Computed values

Task: estimate the LAK on r2SCAN geometries result for O-doped SiGe (F-43m, 7.3×10²⁰ cm⁻³, 3.12% of Ge sites substituted) (ordered alloy, periodic array of neutral dopants, at the undoped r2SCAN lattice, site symmetry mm2, no spin-orbit coupling) (remark: not checked against measurements; one dopant per cell can't show mixed charge states).
Answer: number of free carriers per dopant atom in the host bands 0.00

Task: estimate the B2GP-PLYP-D3(BJ)//ωB97X-D3(BJ) result for the reaction PCl2(NiPr2)(g) → PCl2(g) + NiPr2(g) (remark: not checked against measurements).
Answer: bond dissociation energy at 0 K 3.10 eV

Task: estimate the PBEsol on HSE06 geometries result for a Si vacancy with added 4 H (charge 0; 3.4 Å into the Si from the interface; nearest its centre are H at 1.1 Å, H at 1.2 Å and H at 1.2 Å) in a stack of (001)Si/SiO2 structure (model no. 3) (remark: atoms' shifts narrowly missed their lab check; one small model of the interface).
Answer: defect-induced initial-state ΔE_B(Si 2p) for one atom at a distance of 4.4 Å from the defect center 0.03 eV and defect-induced initial-state ΔE_B(O 1s) for one atom at a distance of 4.5 Å from the defect center 0.01 eV

Q: What does PBEsol on HSE06 geometries give for the Va_O-Li_Ga complex in monoclinic Ga2O3 (charge +2, spin 1, on the Ga site with 4 O at a mean 1.84 Å and the O site with 3 Ga at a mean 1.91 Å, about Cs symmetry, nucleus: Ga with 4 O at 1.83 to 1.87 Å, 3.31 Å from the atom with the most spin, mean of 2 alike) (remark: the isotropic part lacks core polarization)?
A: The ⁶⁹Ga isotropic hyperfine coupling is -12.2 MHz and the axial hyperfine coupling constant b of ⁶⁹Ga (with A∥ = a + 2b) is 0.39 MHz.

Q: What does RPBE//rev-vdW-DF2 give for the reaction Cu(P(CH3)3)(acac)* → Cu(CH3C(O)CHC(CH2)O)(P(CH3)3)* + H* on Al-terminated θ-CuAl2(001) precovered with 16.4 H per nm² (1.83 nm² cell, acac: acetylacetonate) (remark: the surface itself rearranges; the layer rearranges into a higher form than its reference, and a lower one may exist; may include a further rebuilding of the surface; a lower path, on which other bonds change too, may exist)?
A: The apparent activation energy relative to the gas-phase reactant is 2.76 eV.

Q: What does r2SCAN give for the recoil ejection of HfCl from the surface of a-HfO2 with 6.7 OH per nm², modified by swapping OH for Cl at 6.7 per nm² (outward-normal kick to the whole HfCl group incl. shared ligands, 3 Hf-O, 3 Hf-Cl and 1 Cl-Hf bonds to the surface, Hf 3.66 Å below the highest atom, 1.19 nm² cell, 0 K) (remark: not checked against measurements; a learned potential made the glass)?
A: The frozen-geometry removal energy E_rem of neutral HfCl is 19.06 eV.

Q: What does RPBE//r2SCAN+rVV10 give for the reaction O-H* + O-Ta(OEt)4* → (O)2Ta(OEt)3* + EtOH (later ligand exchange; following O-H* + Ta(OEt)5 → O-Ta(OEt)4* + EtOH; the grafted Ta is bonded to one O and one OH of the surface) on a-SiO2 at a surface coverage of 4.1 OH/nm² (simulation box cross-sectional area: 1.45 nm2) (remark: r2SCAN+rVV10 missed its lab check on barriers; one patch of a glass that a learned potential made)?
A: The energy barrier is 0.62 eV, the reverse activation barrier E_a,r with respect to the adsorbed products is 0.63 eV and the overall activation energy (maximum energy increase from any state to any later state, including desorption) is 0.62 eV.

Task: estimate the r2SCAN ΔSCF on HSE06 geometries result for an O atom (bonded to 2 Ga at 1.83 Å with an angle of 139°; 2.9 Å from the defect's centre; 3.0 Å into the amorphous InGaZnO4 from the interface) at an O vacancy with 2 N in place of 2 O beside it (charge 0; 1.0 Å into the amorphous InGaZnO4 from the interface) in a stack of a-SiO2 on a-InGaZnO4 (remark: atoms' shifts narrowly missed their lab check; one small model of the interface; includes a wider rearrangement of the stack).
Answer: O 1s core-level shift (CLS) referenced to the same atom in the defect-free cell -0.41 eV

Task: estimate the r2SCAN result for an O atom (bonded to 3 Ga; 3.09 Å from the defect) at interstitial H (charge +1; as a hydroxyl; nearest metals Ga at 2.5 Å, Ga at 2.5 Å, Zn at 2.9 Å, In at 3.0 Å and In at 3.9 Å) in amorphous In-Ga-Zn oxide (In:Ga:Zn = 1:2:1) (remark: not checked against measurements; a learned potential made the glass; without the cell's charged background, about 0.2 eV higher per unit of positive charge; with the core hole its sign may differ).
Answer: O 1s binding energy shift in the initial-state approximation, relative to the O mean in the pristine film 0.35 eV and initial-state O 1s core-level binding energy shift relative to the same atom in the defect-free structure -0.08 eV

Q: What does optB88-vdW//rev-vdW-DF2 give for the RuH(PF3)4* fragmentation step giving RuH(PF3)3* + PF3* on a RuAl(110) slab with an Al/Ru mixed termination (remark: the same calculation in rev-vdW-DF2 missed its lab check; a lower path, on which other bonds change too, may exist)?
A: The intrinsic activation energy of the surface step, from the adsorbed reactant is 0.37 eV.

Task: estimate the r2SCAN on HSE06 geometries result for Pd_Si in β-N4Si3 (charge 0, spin 1, about C1 symmetry, nucleus: Si with 4 N at 1.69 to 1.74 Å, 3.1 Å from the atom with the most spin) (remark: the ground state is unsure; the isotropic part lacks core polarization).
Answer: isotropic hyperfine interaction with the ²⁹Si nucleus -3.27 MHz and b(²⁹Si) (A∥ = a + 2b) -0.73 MHz

Q: What does LAK on r2SCAN geometries give for Se-doped GaP (F-43m, 7.7×10²⁰ cm⁻³, 3.12% of P sites substituted) (non-SOC calculation, ordered array of neutral impurities, host at its undoped r2SCAN lattice constants) (remark: not checked against measurements)?
A: The free-electron density normalized to the dopant density (n/N_dop) is 1.

Q: What does r2SCAN+rVV10 give for acetylacetone (enol) adsorbed on bare monoclinic ZrO2(001) (coverage 0.93 per nm², intact) (remark: the surface is metastable, as it has a lower form; at best metastable, as a reacted form is lower in r2SCAN+rVV10; a bond of the surface opens)?
A: The net atoms-in-molecules (Bader) charge on the adsorbate is -0.09 e and the adsorption-induced vacuum level shift is -0.84 eV.

Task: estimate the transition-state theory on RPBE with r2SCAN+rVV10's prefactor result for a single Cr adatom on Pt(111) (remark: the same calculation in r2SCAN+rVV10 missed its lab check on barriers).
Answer: hopping rate per path in the easiest direction at 25 °C 1.5e+10 s⁻¹ and hopping rate per path in the easiest direction at 100 °C 4.2e+10 s⁻¹

Task: estimate the r2SCAN ΔSCF on HSE06 geometries result for a Si atom (bonded to 3 O at 1.62 to 1.68 Å and 1 N at 1.75 Å; 4.4 Å from the defect's centre; 2.8 Å into the amorphous Si4O5N2 from the other interface) at interstitial H (charge +1; 4.9 Å into the amorphous Si4O5N2 from the interface) in a stack of Si4O5N2 on Si(001) (remark: atoms' shifts narrowly missed their lab check; one small model of the interface; the frozen core made Si's shifts 12% too large in test molecules).
Answer: Si 2p core-level shift (CLS) referenced to the same atom in the defect-free cell 0.42 eV

Q: What does HSE06 give for interstitial O near the interface of amorphous HfO2 on amorphous In2O3 (1.0 Å into the amorphous In2O3 from interface 1, bonded to 1 Hf + 2 In at charge +2, bonded to 2 Hf + 2 In at charge -2) (remark: one site in one model; the defect moves or rebonds away from this site)?
A: The total spin magnetization in charge state 0 is 0.00 μB, the nearest-neighbour distance of the O atom (O–Hf), q = 0 is 2.004 Å and the Q(O) from IAO analysis, charge state 0 is -0.80 e.